PET-OMat-S (machine-learned potential) gives TaTi3Si4 (Pmm2) a Voigt–Reuss–Hill shear modulus of 76.81 GPa, a polycrystalline Young's modulus (Hill) of 195.8 GPa, a Poisson's ratio (Voigt–Reuss–Hill average) of 0.275, a longitudinal sound velocity vl (polycrystalline) of 6.444 km/s, a shear sound speed (polycrystalline) of 3.592 km/s and a Debye temperature from elastic constants of 480.3 K. GGA-PBEsol gives Rb2CaBr2I2 (I4/mmm) (remark: doubtful) a mh* (harmonic average over directions) of 1.566 m_e. r2SCAN+rVV10 gives Ga2InAsS3 (Cm) a mh* (harmonic average over directions) of 0.737 m_e. PET-OMAD-S (machine-learned potential) gives HfTiN2S (I4mm) (-1% biaxial strain in the (001) plane) an average volume per atom of 18 Å³ per atom. GGA-PBEsol gives TaW₂Ga (P4/mmm, #123) (in the unit cell of TaV₂Ga) a phonon resistivity ρph perpendicular to c at room temperature of 33.49 μΩ cm, a c-axis ρe-ph at room temperature of 13.93 μΩ cm, an electron-phonon coupling parameter of 0.505 and an average distance an electron travels between collisions at room temperature of 4.668 nm. r2SCAN+rVV10 gives GeBi₂Se₄ (R3̄m, #166) (P = 0.5 GPa) an average volume per atom of 27 Å³ per atom. GGA-PBEsol gives CuInPbTe₃Se (P1, #1) (remark: without LO-TO splitting) a maximum zone-center phonon frequency (no LO-TO splitting) of 196 cm-1. N12 gives CdZn₂In₂O₆ (R3m, #160) (P = 2.5 GPa) an average volume per atom of 13 Å³ per atom.